{"formula": "K₅Na(S₂O₆)₂Cl₂", "sg": "P4/mnc, No. 128", "xc": "r2SCAN meta-GGA", "potassium 3p occupation number per atom": 6.0, "occupied K 3p band center relative to the valence band maximum [eV]": -11.04, "sulfur 3p occupation number per atom": 1.8, "occupied S 3p band center relative to the valence band maximum [eV]": -6.50, "chlorine 3p occupation number per atom": 5.8, "occupied Cl 3p band center relative to the valence band maximum [eV]": -0.18}
{"formula": "BaTi₂Nb₂O₆", "sg": "P4/mmm, No. 123", "xc": "r2SCAN+U", "mean Bader atomic volume of barium [Å^3]": 21.3, "mean Bader atomic volume of titanium [Å^3]": 8.4, "mean Bader atomic volume of niobium [Å^3]": 14.0, "mean Bader atomic volume of oxygen [Å^3]": 12.1}
{"formula": "Co₄RhIr", "sg": "Immm, No. 71", "xc": "r2SCAN meta-GGA", "magnetization M [μB/atom]": 1.58}
{"formula": "TlFeCl₅", "sg": "P1̄, No. 2", "xc": "r2SCAN+U+rVV10", "Fe-projected spin moment magnitude from a calculation with spin-orbit coupling [Bohr magnetons]": 3.87}
{"formula": "Sr8Ag2Si", "sg": "Cm", "xc": "r2SCAN meta-GGA", "nearest-neighbour Sr–Ag distance [Å]": 3.18, "nearest-neighbour Sr–Si distance [Å]": 3.24}
{"formula": "C12H22O4Pb", "sg": "P-1", "xc": "r2SCAN+rVV10", "stiffness matrix element C45 [GPa]": -0.3, "stiffness matrix element C46 [GPa]": -1.5, "stiffness matrix element C56 [GPa]": -0.6}
{"formula": "KCu₂Se₂", "sg": "I4/mmm, No. 139", "xc": "r2SCAN meta-GGA", "shear modulus μ [GPa]": 15.9, "Young's modulus [GPa]": 41.8, "Poisson's ratio (μ)": 0.32, "ρ [g cm⁻³]": 5.02, "K [GPa]": 37.5, "AU": 0.71}
{"formula": "Y₂MnNiGe₄", "sg": "Amm2, No. 38", "xc": "r2SCAN meta-GGA", "calculated E_gap [eV]": 0.00}